- orthorhombic Ta2O5 (tantalum(V) oxide) (No. 59), (100) surface plane, film thickness 7.7 Å: PET-OMAD-S+D3(BJ) (machine-learned potential) (remark: doubtful) surface energy 0.97 J m⁻²